DFT results

DFT (PBE) predicts that ZnYB4 in Cmmm has a net spin moment of 0.00 μB/atom.